DFT results

crystal & symmetry & system & theory & ΔH$_f$ [eV/atom] & experiment \\
\hline
NaLaW$_2$O$_8$ (sodium lanthanum tungstate) & I4/m, No. 87 & - & DFT (r2SCAN) & -2.69 & - \\
AlGaGd & P$\bar{6}$m2, No. 187 & - & DFT (r2SCAN) & -0.63 & - \\
CuLa$_2$S$_5$Sb & Ima2, No. 46 & - & r²SCAN+rVV10 & -1.57 & - \\
LiMnPO$_4$·3H$_2$O & P31c, No. 159 & - & r²SCAN+U+rVV10 & -1.67 & - \\
Be$_2$CsH$_5$ & C2, No. 5 & - & DFT (r2SCAN) & -0.23 & - \\
KFe2O3 & P21/m & - & r²SCAN+U & -1.60 & - \\
NaNb$_3$O$_8$ (sodium triniobate) & C2/c, No. 15 & - & DFT (r2SCAN) & -2.85 & - \\
orthorhombic Ce1 Co3 P2 & Pmm2 & - & DFT (r2SCAN) & -0.79 & - \\
C2N4S2 & C2/m & - & r²SCAN+D4 & 0.36 & - \\
InNbI6 & R-3 & - & r²SCAN+rVV10 & -0.53 & - \\
Ba$_2$MoO$_6$Y & Fm$\bar{3}$m, No. 225 & - & DFT (r2SCAN) & -3.08 & - \\
CsH (cesium hydride) & I4$_1$/amd, No. 141 & no spin & r²SCAN+rVV10 & -0.19 & CsH (cubic, Fm-3m): formation enthalpy = -54 kJ/mol, or -0.28 eV/atom (298 K) \\
Bi$_2$Yb & Cmcm, No. 63 & - & DFT (r2SCAN) & -0.62 & - \\
AgAl$_2$BaGe & P4/nmm, No. 129 & - & r²SCAN+rVV10 & -0.33 & - \\
CeO$_4$Th & P4/mmm, No. 123 & - & DFT (r2SCAN) & -3.95 & - \\
N$_2$ThU & I4$_1$/amd, No. 141 & - & DFT (r2SCAN) & -1.58 & - \\
Th3USb5 & P63/mcm & - & r²SCAN+rVV10 & -0.92 & - \\
Ba2Ge & Pnma & - & hybrid DFT (HSE06) & -0.57 & - \\
K2TaNbSe6 & Cm & - & DFT (r2SCAN) & -1.11 & - \\
B$_2$S$_4$Zn & I$\bar{4}$, No. 82 & - & r²SCANh & -0.62 & - \\
Rb3LaF6 & R3 & - & DFT (r2SCAN) & -3.50 & - \\
BFe$_4$ & P2$_1$/c, No. 14 & - & DFT (r2SCAN) & -0.10 & - \\
AlOF (aluminum oxyfluoride) & R3m, No. 160 & - & DFT (r2SCAN) & -3.46 & - \\
La$_2$O$_2$(CN$_2$) (lanthanum dioxymonocyanamide) & Fmmm, No. 69 & - & r²SCAN+rVV10 & -2.29 & - \\